How well do first-principles methods describe cubic Ag3PO4?

Formation energy: experiment: -1005 kJ/mol, or -1.302 eV/atom (formation enthalpy, 298 K); -988.31 kJ/mol, or -1.2804 eV/atom (formation enthalpy) | calculated: PBE -1.041 eV/atom; BEEF-vdW -1.103 eV/atom; vdW-DF3-opt2 -1.14 eV/atom; r2SCAN -1.222 eV/atom; LDA -1.218 eV/atom; vdW-DF2 -1.233 eV/atom; PBEsol -1.059 eV/atom; B3LYP -1.236 eV/atom; r2SCANh -1.254 eV/atom; HSE06 -1.155 eV/atom; r2SCAN+D3 -1.225 eV/atom; PBE+D3 -1.041 eV/atom; r2SCAN+D4 -1.247 eV/atom; PBE0 -1.166 eV/atom